Computed values

r2SCAN+SOC run on Ba2Pd4AuGe3 in P-4m2, Hg substituting for Au, 1 in 4 (remark: doubtful: it includes the strain energy of another functional's geometry) finished: substitutional energy = -0.12 eV